First-principles data

## surface reaction RhCl(PF3)2(ads) + Al(ads) → Rh(PF3)2(ads) + AlCl(ads) on Rh(100)
r2SCAN+rVV10//rev-vdW-DF2 results
remark: the same calculation in rev-vdW-DF2 missed its lab check; a bond is so stretched that an adsorbate may be little more than its pieces; the barrier may be far too high, as the path may not begin at the reactant's lowest pose
activation energy relative to the separately adsorbed reactants: 0.63 eV

## the reaction NH3* + F* → NH2* + HF* on Ir(211) precovered with 12.8 F per nm², 1.09 nm² cell
r2SCAN+rVV10//rev-vdW-DF2 results
remark: the same calculation in rev-vdW-DF2 missed its lab check on clean surfaces' barriers; the layer rearranges into a higher form than its reference, and a lower one may exist
activation energy relative to the separately adsorbed reactants: 0.92 eV

## the reaction Ru(PhEt)(chd)* + O* → Ru(chd)* + cyclo[C(CH2CH3)(O)CHCHCHCHCH]* on Ru(0001) precovered with 5.0 O per nm², 1.59 nm² cell, PhEt: ethylbenzene, chd: 1,3-cyclohexadiene
optB88-vdW//rev-vdW-DF2 results
remark: the same calculation in rev-vdW-DF2 missed its lab check on clean surfaces' barriers; only an estimate, as no saddle converged
activation energy relative to the separately adsorbed reactants: 2.14 eV